Calculated properties

P on C's site in 4H-SiC (P63mc) (in its lowest form at each charge) was studied in DD-r2SCAN (remark: not checked against measurements), where its relaxation volume (charge +1, Fermi level at the valence band top) equals 11.6 Å³, its relaxation volume (charge +1, Fermi level at the conduction band bottom) equals 12.1 Å³, its slope of the formation energy with tensile biaxial strain in the (001) plane (charge +1, Fermi level at the valence band top) equals -343 meV/% and its slope of the formation energy with tensile strain under uniaxial stress along [100] (charge +1, Fermi level at the valence band top) equals -137 meV/%.